First-principles data

Compound  Symmetry  expt.  Theory  Result
ScSbO$_{4}$  Cmmm  -  G₀W₀@r2SCAN  minimum direct G0W0 band gap (r2SCAN starting point) 4.06 eV; minimum direct gap minus fundamental gap from G0W0 on top of r2SCAN 0.00 eV
YAlO$_{3}$  R$\bar{3}$c  YAlO3 (perovskite, Pnma): formation enthalpy -1813.4 kJ/mol (298 K)  r2SCAN+rVV10  ΔH$_{f}$ -3.7 eV per atom
LiMgRhPd  P3m1  -  r²SCAN  ΔH$_{f}$ -0.3 eV per atom
CaAg$_{2}$SnPo$_{4}$  I$\bar{4}$2m  -  HSE  calculated minimum direct band gap 0.55 eV
AgNbS$_{2}$  P6$_{3}$/mmc  -  r²SCAN  volumetric mass density 5.75 g/cc; electronic density of states at the Fermi level N(E$_{F}$) 0.09 per eV per atom
NaSnCl$_{3}$  R3c  -  DD-r2SCANH with spin-orbit coupling  calculated energy gap 5.4 eV
KSn$_{4}$P$_{3}$  R$\bar{3}$m  -  r2SCAN+rVV10  net magnetic moment μ 0.0 μ_B/atom
tetragonal Pd2NdAs2  No. 139  -  r2SCAN+rVV10  maximum Drude plasma frequency 4.94 eV; maximum-to-median ratio of the three principal plasma frequencies 1.2